Computed values

wurtzite AlSb by r2SCAN+rVV10 => non-polar reference's energy above the crystal 330 meV/atom
tetragonal Ba2Se3 in I41md by r2SCAN+rVV10 => non-polar reference's energy above the crystal 86.1 meV/atom
orthorhombic In2AgSbTe2 in Cmc21 by r2SCAN+rVV10 => non-polar reference's energy above the crystal 116 meV/atom
orthorhombic Rb2Se3 in Cmc21 by r2SCAN+rVV10 => non-polar reference's energy above the crystal 101 meV/atom
tetragonal VPtO4 in I41md by DFT (r2SCAN) => non-polar reference's energy above the crystal 273 meV/atom
hexagonal Sn3Mg2O8 in P63mc by DFT (r2SCAN) => non-polar reference's energy above the crystal 290 meV/atom
orthorhombic ordered Mg0.5Hg0.5Se in Pmn21 by r2SCAN+rVV10 => non-polar reference's energy above the crystal 96.7 meV/atom
rhombohedral Tb(HCO2)3 in R3m by DFT (r2SCAN) => non-polar reference's energy above the crystal 1081 meV/atom